When PtNiGeSi(100) surface (Pmn21) (5.4-Å-thick slab) is calculated with SevenNet-0 (machine-learned potential), the surface energy is 1.02 J/m2.
When the (11-20) surface of Al2PSb (R3m) (10.3 Å film) is calculated with WC (remark: doubtful: it includes the strain energy of another functional's geometry), the surface energy is 0.66 J/m2.